DFT results

Experiment gives TlS (α-NaFeO2 type, R-3m) an optical gap of 1.0 eV (normal conditions, approximate, optical absorption). We ran HSE06 on tetragonal thallium monosulfide in I4/mcm and found that its calculated minimum vertical band gap is 1.601 eV.

When a (110) slab of orthorhombic B2NP in Pmc21 (thickness t = 7.5 Å) is calculated with WC (remark: doubtful: it includes the strain energy of another functional's geometry), the specific surface energy is 0.79 J m-2.

In the lab, undoped MgSiN2 (Pna21) shows a band gap of 5.6 eV (X-ray emission and absorption). When the point defect Se_N (site 2 of 2) in orthorhombic magnesium silicon nitride (x_Se = 6.25%) is calculated with HSE06, the calculated maximum bandgap in the neighbourhood of the Fermi energy is 2.832 eV, the calculated gap between the highest occupied and lowest unoccupied levels is 1.461 eV, the total spin moment per cell is 1 μB and the largest on-site spin moment is 0.085 μB.

We ran HSEsol on a (010) slab of monoclinic Hf6C5O in C2/m (thickness t = 14.6 Å) (remark: doubtful: it includes the strain energy of another functional's geometry) and found that its specific surface energy is 4.65 J m-2.

We ran MVS on monoclinic ordered NaLiMg0.5Zn0.5Te2 in Cm and found that its calculated bandgap energy is 2.39 eV.

We ran HSE06+D3 on MgSnSi2O6 in R3 and found that its calculated bandgap energy is 4.05 eV.

We ran r²SCAN on the point defect Cl_Se (site 2 of 5) in rhombohedral Zn7Se5Te2 in R3m (1 out of 15) and found that its substitution energy E_sub is 1.32 eV.

When the neutral point defect C_i in hexagonal intermetallic Mg14NiSn in P-6m2 (simulation box of 32 atoms) is calculated with r²SCAN (remark: doubtful: the cells may differ in a second way, such as a distortion that only some of them made, so their differences needn't come from the stated change), the displacement d_max of the most displaced host atom is 1.269 Å.

We ran LDA on the neutral point defect Pd_Fe in a sheet of iron palladium oxide (FePd2O6) (relative to the pure elements, supercell of 36 atoms) (remark: doubtful: it includes the strain energy of another functional's geometry) and found that its formation energy is 1.87 eV.

When Ag3Cu4 in I4mm is calculated with r²SCAN, the density of states N(E) averaged over approximately EF ± 0.4 eV is 0.278 states/eV per atom.

We ran PBEsol on a (001) slab of intermetallic TiGa2 (~12 Å thick, outermost Ga replaced by In) and found that its ⟨dNN⟩ is 2.684 Å, its thickness d from the bottommost to the topmost atom is 11.04 Å and its substituent–host NN distance in the slab is 2.830 Å.

We ran MS-PBEl on monoclinic intermetallic Rh2NiAl3 in P2/m (remark: doubtful: the cells may differ in a second way, such as a distortion that only some of them made, so their differences needn't come from the stated change) and found that its density of states N(E) averaged over approximately EF ± 0.4 eV is 0.357 states/eV per atom.

When the neutral point defect V_Se (site 2 of 4) in trigonal titanium platinum selenide (TiPt3Se8) in P-3m1 (simulation box of 36 atoms) is calculated with GFN1-xTB (tight binding) (remark: doubtful: the average over energy may be far from the value at the Fermi level itself, and can even change the other way), the density of states N(E) averaged over approximately EF ± 0.4 eV is 0.759 states/eV per atom.

When a (010) slab of monoclinic magnesium beryllium selenide (MgBe2Se3) in Cc (thickness t = 11.5 Å) is calculated with HSE06, the specific surface energy is 0.48 J m-2.

When monoclinic hafnium niobium titanium carbide (Hf3NbTi2C6) in C2/m is calculated with r²SCAN, the density of states N(E) averaged over approximately EF ± 0.4 eV is 0.182 states/eV per atom.

When the point defect Ir_Cu in stannite CZGeS in I-42m (1 out of 8) is calculated with AM05 (remark: doubtful: it includes the strain energy of another functional's geometry), the substitution energy E_sub is 2.64 eV.